First-principles data

the CH2CCCCH* fragmentation step giving CH2CCC* + CH* on a CoSi2(110) slab with an Co/Si mixed termination was studied in rev-vdW-DF2 (remark: this method missed its lab check; the surface itself rearranges), where its forward barrier E_a,fwd, referenced to the adsorbed reactant equals 1.30 eV.